First-principles data

According to HSE06, VPtGe [P2_1/m] has a D(E) averaged from about 0.2 eV below to about 0.2 eV above EF of 0.327 states/eV per atom, a G_VRH of 90.75 GPa, an E_VRH of 238.0 GPa, a Voigt-Reuss-Hill Poisson ratio ν_VRH of 0.311, a polycrystalline longitudinal sound velocity of 5.184 km s⁻¹ and a speed of sound (shear waves, polycrystal) of 2.712 km s⁻¹.

According to rSCAN, ScSe [P6_3mc] has a formation enthalpy of -1.41 eV/atom.